Task: estimate the r2SCAN+rVV10 result for a free-standing (111) film of 5 cation layers cut from monoclinic (P21/c) Hf0.5Zr0.5O2 (Hf and Zr in alternate planes, with 5 H2O taken up on each face per 49 Å² cell) (remark: not checked against measurements).
Answer: E_rel w.r.t. monoclinic P21/c bulk and H2O(g) at 0 K -134.3 meV per cation

Q: What does HSE06 on r2SCAN+rVV10 geometries give for a freestanding ZrO2 membrane with (001) faces and 2 cation layers, derived from the monoclinic P21/c polymorph (with 2 adsorbed H2O per face in a 27 Å² surface unit cell) (remark: not checked against measurements)?
A: The E_rel w.r.t. monoclinic P21/c bulk and H2O(g) at 0 K is 19.9 meV per cation.

Q: What does r2SCAN on r2SCAN+rVV10 geometries give for a free-standing (011) film of 8 cation layers cut from monoclinic (P21/c) HfO2 (with 3 H2O taken up on each face per 37 Å² cell) (remark: not checked against measurements)?
A: The E_rel w.r.t. monoclinic P21/c bulk and H2O(g) at 0 K is -68.1 meV per cation.